Simulation summary

With transition-state theory on HSE06-D3(BJ)//r2SCAN+rVV10, we obtain for the reaction O-[C3H9Si]* + Ru(EtCp)2 → O-Ru(EtCp)* + [C3H9Si]EtCp (Ru(EtCp)2 = bis(ethylcyclopentadienyl)ruthenium) at a full inhibitor layer of (dimethylamino)trimethylsilane (bound by SiMe3(NMe2) + H* → SiC3H9* + C2H7N; 3.4 per nm²) on amorphous TiO2 with 4.1 OH per nm² (1.46 nm² cell, gas at 10 Pa) (remark: not checked against measurements; one patch of a glass that a learned potential made; with estimated vibrations) an Arrhenius activation energy of the gaseous product's desorption step, 250 °C of 0.83 eV and a log10 of the desorption rate constant of the gaseous product in s⁻¹ at 250 °C of 10.1. Calculations on gaseous Mo(NMe2)4⁻ (anion of: tetrakis(dimethylamido)molybdenum) with ωB97M-V//ωB97X-D3(BJ) (remark: the ion is at best metastable) yield a multiplicity of the most stable spin state of 2. Calculations on wurtzite Zn0.67Mg0.33O with Ca on 4.17% of the cation sites (stress-free, one quasi-random Zn30Mg16Ca2O48 cell, single domain) with r²SCAN (remark: not checked against measurements) yield a piezoelectric stress constant e33 of 1.48 C m⁻², a piezoelectric stress constant e31 of -0.63 C m⁻², a piezoelectric stress constant e15 of -0.45 C m⁻² and an e31,f piezoelectric coefficient of a substrate-clamped film of -1.50 C m⁻². Calculations on a Zn atom (neighbours O at 1.88, 1.92, 2.07 and 2.17 Å; nearest metal In at 2.89 Å) in non-crystalline In–Ga–Zn oxide with [In]:[Ga]:[Zn] = 2:1:2 (non-defective cell, melt-quench realization 1) with r2SCAN ΔSCF (remark: not checked against measurements; a learned potential made the glass) yield a ΔE_B(Zn 2p) with respect to the pristine-film Zn average of -0.05 eV. Calculations on the reaction CH3CH2C* → CH3CHC* + H* on Si-terminated TaSi2(10-12) with r2SCAN+rVV10//rev-vdW-DF2 (remark: not checked against measurements) yield a reaction energy at infinite separation of the adsorbed species of 0.03 eV. With harmonic transition-state theory on r2SCAN+rVV10//rev-vdW-DF2, we obtain for *AlHCl₂ → *AlHCl + *Cl on the Al/Ni-terminated NiAl(110) facet (remark: the same calculation in rev-vdW-DF2 missed its lab check on barriers; no saddle was found on the path) a log₁₀ of the forward rate constant k_f (s⁻¹) at 200 °C of 9.1, a log₁₀ of the forward rate constant k_f (s⁻¹) at 300 °C of 10.0, a log₁₀ of the forward rate constant k_f (s⁻¹) at 400 °C of 10.6, a base-10 logarithm of the per-site reverse rate constant in s⁻¹ at 300 °C and unit coverages of 13.0 and a log10 γ at 300 °C, γ = reaction probability per gas-surface collision of 0.0. Calculations on an O atom (bonded to 2 Ga and 1 Zn at 1.84 to 2.01 Å) (the lower in coupling of 2 such) in non-crystalline In–Ga–Zn oxide with [In]:[Ga]:[Zn] = 1:3:2 (non-defective cell, melt-quench realization 2) with r2SCAN with semicore states (remark: such values missed their lab check; a learned potential made the glass) yield a nuclear quadrupole coupling constant C_Q of ¹⁷O of 4.93 MHz. Calculations on the gas-phase dissociative ionization e⁻ + AlCl2(OiPr) → AlCl2 + OiPr⁺ (rearranged) + 2 e⁻ with CCSD(T)//ωB97X-D3(BJ) (remark: not checked against measurements) yield a thermodynamic threshold energy at 0 K of 10.68 eV. With RPBE//rev-vdW-DF2, we obtain for the reaction MoF₂* + H* → MoF* + HF* on Si-terminated tetragonal MoSi₂(112) (remark: the surface itself rearranges) an E_TS − E_IS, with the reactants adsorbed separately as the initial state of 0.37 eV. With HSE, we obtain for V_O near the a-Al₂O₃/a-InGaZnO₄ interface (4-coordinated site (all Al) in amorphous Al₂O₃, 3.2 Å away from interface 1) (remark: one site in one model; one charge is only metastable; the defect moves or rebonds away from this site; a lower structure may be missing; this method missed its lab check; includes rebonding) a mass-weighted displacement ΔQ between charge states +2 and 0 of 13.5 amu^½ Å. Calculations on the reaction Al(CH3)3* → Al vacancy + Al(CH3)3(g) at a top Al atom (originally bonded to 4 F and 2 O) on amorphous AlOF (in a rebuilt form of the surface, 1.39 nm² cell) with RPBE//r2SCAN+rVV10 (remark: not checked against measurements; a state may be metastable; one site of one small amorphous model) yield an energy required for desorption of the etch product of 0.87 eV. With HSE06 (relaxed in HSE06), we obtain for F on O's site in amorphous In-Ga-Zn oxide (In:Ga:Zn = 1:3:6) (remark: a learned potential made the glass; not checked against measurements; some of its traps are shallow in r2SCAN, and may ionise in a larger cell) a site-to-site variation (standard deviation) of the +1/-1 defect level of 0.16 eV. Calculations on the reaction MoCp2Cl2* + AlH3* → MoCp2Cl* + AlH3Cl* on Mo(110) with RPBE//rev-vdW-DF2 (remark: this method puts whole depositions too far uphill; a bond is so stretched that an adsorbate may be little more than its pieces) yield a reaction energy at infinite separation of the adsorbed species of -2.31 eV. With r²SCAN, we obtain for an O atom (bonded to 4 In; 3.28 Å from the defect) at an O vacancy holding one H (charge +1; as H on metal; the missing O was bonded to 2 In and 2 Zn; nearest metals In at 2.1 Å, Zn at 2.2 Å, Zn at 2.6 Å, In at 2.6 Å and Zn at 3.3 Å) in amorphous oxide of In and Zn in the atomic ratio 2:1 (remark: such values missed their lab check; a learned potential made the glass) a nuclear quadrupole coupling constant C_Q of ¹⁷O of -2.29 MHz and a quadrupolar asymmetry parameter η_Q of 0.60. With r²SCAN, we obtain for the surface vacancy V_Si on Hf/Si-terminated HfSi₂(001) (C49 phase) (bulk-terminated surface) (remark: not checked against measurements; this ideal face wouldn't be stable in equilibrium) a hTST prefactor for jumps in the [100] direction of 21 THz and an imaginary frequency of the transition state for diffusion along [100] (absolute value) of 3.8 THz. Calculations on the reaction O-H* + Ga(NMe2)3 → O-Ga(NMe2)2* + HNMe2 (first ligand exchange) on hydroxylated wurtzite ZnO(0001), with 5.6 bridging OH per nm² (1.08 nm² cell) with r2SCAN+rVV10 (remark: the polar slab has an unscreened field) yield a zero-point correction to E_a from the adsorbed state of -0.01 eV, a zero-point correction to E_TS, with the separated reactants as the zero of energy of 0.03 eV, a zero-point correction to E_ads before reaction of 0.04 eV and a zero-point vibrational contribution to the energy of reaction, from isolated reactants to isolated products of 0.08 eV. With harmonic transition-state theory on optB88-vdW//rev-vdW-DF2, we obtain for *RhH(PF₃)₄ → *Rh(PF₃)₄ + *H on the Al/Rh-terminated RhAl(110) facet (remark: the same calculation in rev-vdW-DF2 missed its lab check on barriers; further bonds break past the saddle) a log₁₀ of the forward rate constant k_f (s⁻¹) at 200 °C of 10.4, a log₁₀ of the forward rate constant k_f (s⁻¹) at 300 °C of 10.8, a log₁₀ of the forward rate constant k_f (s⁻¹) at 400 °C of 11.1, a base-10 logarithm of the per-site reverse rate constant in s⁻¹ at 300 °C and unit coverages of 0.4 and a log10 γ at 300 °C, γ = reaction probability per gas-surface collision of -0.6. Calculations on an ordered monolayer of the thiol C8H18S (R-SH → RS* + ½ H2, R = octyl) on bare (0001)-oriented ruthenium surface (molecules packed at 3.97 per nm², 1 to a cell) with optB88-vdW on rev-vdW-DF2 geometries (remark: not checked against measurements) yield an average reaction energy per adsorbate (uncoated surface and gas as reference, negative = favourable) of -2.89 eV. With GGA-PBEsol, we obtain for Sn_2 on tetragonal W₂N (β-Mo₂N type), clean (001) surface (minimum-energy configuration found, non-reacted with the surface) (remark: the same calculation in r2SCAN+rVV10 missed its lab check; the program warned about an electronic state; the surface is metastable, as it has a lower form) a per-atom atomization energy of the supported cluster, to free atoms and the bare surface of 4.46 eV. With r2SCAN-D4//PBE0-D3(BJ), we obtain for the gas-phase reaction Hf(MeCp)(OiPr)3 → Hf(MeCp)H(OiPr)2 + Me2CO (remark: not checked against measurements) a reaction enthalpy change, ΔH_rxn (298 K) of 202.5 kJ/mol. Calculations on the dissociation of adsorbed cyclo[C(CH₂CH₃)(SiI)CHCHCHCH] into adsorbed EtCp and SiI on the Ru/Si-terminated (110) surface of CsCl-type RuSi with r2SCAN+rVV10//rev-vdW-DF2 (remark: not checked against measurements) yield a reaction energy at infinite separation of the adsorbed species of 0.08 eV. With r²SCAN, we obtain for interstitial C solute at the asymmetric 52.2° Σ75 (3 -4 0)/(2 -11 10) boundary in fcc Ir (site ranked 3 of 160 by stability with a machine-learned interatomic potential (1 = most stable), 0.9 solute atoms/nm²) a shortest carbon-iridium distance of 1.97 Å, a C solute Bader net charge of -0.59 e and a Voronoi polyhedron volume of the C impurity of 10.1 Å³. Calculations on AsH3 adsorbed on α-quartz SiO2(0001) with 9.7 geminal silanols per nm² (coverage 0.70 per nm², intact) with r2SCAN+rVV10 yield a closest nonbonded contact between adsorbate As and surface Si of 3.88 Å and a largest Δd(As-H) on adsorption of -0.001 Å. Calculations on a neutral Ge atom interacting with a neutral Pb atom in vacuum (spin-polarized (unrestricted), lowest state found) with scalar-relativistic r2SCAN yield a ⟨S²⟩ at 0.35 Å of 2.01, a ⟨S²⟩ at 0.4 Å of 1.00, a ⟨S²⟩ at 0.45 Å of 1.04, a ⟨S²⟩ at 0.5 Å of 2.01, a ⟨S²⟩ at 0.6 Å of 2.01 and a ⟨S²⟩ at 0.7 Å of 2.00.